With optB88-vdW//rev-vdW-DF2, we obtain for the decomposition of adsorbed SiHN(C(CH₃)(NCH₃))(CH₃) to adsorbed SiN(C(CH₃)(NCH₃))(CH₃) and adsorbed H over the Ni/Si-terminated (111) surface of NiSi (remark: not checked against measurements; the surface itself rearranges) a reaction energy (each species adsorbed separately) of -0.64 eV.

With r²SCAN+rVV10//rev-vdW-DF2, we obtain for the dissociation step SiO(a) → O(a) + Si(a) on PtSi(011) (Si-terminated, b < a < c) (remark: not checked against measurements; the surface itself rearranges) a reaction energy (each species adsorbed separately) of 0.76 eV.

With RPBE//r²SCAN+rVV10, we obtain for the reaction Hf* + 4 Cl* + 2 NH3(g) → Hf vacancy + HfCl4(NH3)2(g) at a top Hf atom (originally bonded to 4 O and 3 Cl) on Cl-terminated m-HfO₂(-111) (9.2 Cl nm⁻²) (A = 1.31 nm² per surface cell) (remark: not checked against measurements; includes the strain of a crowded layer; may include a rearrangement of the surface) an overall reaction energy per atom removed of -3.62 eV.

With r²SCAN+rVV10, we obtain for AlCl3 adsorbed on amorphous Al2O3 with 7.2 OH per nm² (coverage 0.90 per nm², intact) (remark: one small patch, and a learned potential made the glass; the surface is metastable, as it has a lower form; a bond of the surface opens) a net Bader charge on the adsorbate of 0.00 e and a vacuum level shift on adsorption of 0.96 eV.

Calculations on C solute occupying an interstitial site at a Σ75 (3 -4 0)/(2 -11 10) asymmetric boundary in bcc W, θ = 52.2° (stability rank 2 (of 135 sites, from the most stable down) by ML interatomic potential, 0.66 solute atoms per nm² of area) with r²SCAN + Landauer transport (remark: this method missed its lab check on pure metals' clean boundaries) yield a specific resistance added to the clean boundary's of -0.004 fΩ m², a specific resistance of 1.62 fΩ m², a mean electron reflection probability (incident from the (3 -4 0) grain) of 56.8 %, a mean electron reflection probability (incident from the (2 -11 10) grain) of 57.2 % and a Landauer conductance per area of 0.3512 ×10¹⁵ S/m².

With HSE06 ΔSCF, we obtain for a C atom (bonded to 4 Si at 1.78 to 1.87 Å; 2.7 Å from the defect's centre; 1.6 Å into the 4H-SiC from the interface at the Si face (0001) of 4H-SiC) at interstitial H (charge -1; 0.6 Å into the amorphous SiO2 from the interface at the Si face (0001) of 4H-SiC) in a stack of 4H-SiC with SiO₂ films on its polar faces (remark: atoms' shifts narrowly missed their lab check; one small model of the interface) a core-level C 1s binding-energy shift (relative to the same atom without the defect) of 0.06 eV.

Calculations on Ni(PF₃)₂ adsorbed at the Ni-terminated (100) face of δ-Ni₂Si, with axes b < a < c with rev-vdW-DF2 (remark: some starts fell apart, so it may be short-lived) yield a net Bader charge on the adsorbate of -0.26 e, a work function change on adsorption (one adsorbate per 1.05 nm²) of 0.36 eV and a highest harmonic wavenumber of the adsorbate of 843 cm-1.

Calculations on a Zn atom (neighbours O at 1.93, 1.95, 2.03 and 2.05 Å; nearest metal Zn at 2.55 Å; 1.83 Å from the defect) at an O vacancy (charge +2; the missing O was bonded to 2 In and 2 Zn; nearest metals Zn at 1.8 Å, Zn at 2.4 Å, In at 2.6 Å, Zn at 2.6 Å and In at 2.7 Å) in amorphous In-Zn oxide (In:Zn = 1:3) with HSE06 ΔSCF on r²SCAN geometries (remark: not checked against measurements; a learned potential made the glass; without the cell's charged background, about 0.2 eV higher per unit of positive charge) yield a core-level Zn 2p binding-energy shift (relative to its element's mean in the defect-free film) of 0.40 eV.